Computed values

According to DD-RSH-CAM with spin-orbit coupling, SnGeI4 in P2_1 has a calculated excess of the smallest direct bandgap over the fundamental bandgap at the DD-RSH-CAM level of 0.08 eV.

At the DD-RSH-CAM with spin-orbit coupling level, LiBeSb in Pnma shows a calculated excess of the smallest direct bandgap over the fundamental bandgap at the DD-RSH-CAM level of 0.43 eV.

At the DD-RSH-CAM with spin-orbit coupling level, NaLaO2 in R-3m shows a calculated excess of the smallest direct bandgap over the fundamental bandgap at the DD-RSH-CAM level of 0.42 eV.

According to DD-RSH-CAM with spin-orbit coupling, KLiTe in P-6m2 has a calculated excess of the smallest direct bandgap over the fundamental bandgap at the DD-RSH-CAM level of 0.14 eV.

At the DD-RSH-CAM with spin-orbit coupling level, AlAsSe3 in Cmc21 shows a calculated excess of the smallest direct bandgap over the fundamental bandgap at the DD-RSH-CAM level of 0.31 eV.

At the DD-RSH-CAM with spin-orbit coupling level, Cd3AsBr3 in Pm shows a calculated excess of the smallest direct bandgap over the fundamental bandgap at the DD-RSH-CAM level of 0.00 eV.

According to DD-RSH-CAM with spin-orbit coupling, SbSeI in Pnma has a calculated excess of the smallest direct bandgap over the fundamental bandgap at the DD-RSH-CAM level of 0.03 eV.

According to DD-RSH-CAM with spin-orbit coupling, Li4AgCl5 in R-3m has a calculated excess of the smallest direct bandgap over the fundamental bandgap at the DD-RSH-CAM level of 0.00 eV.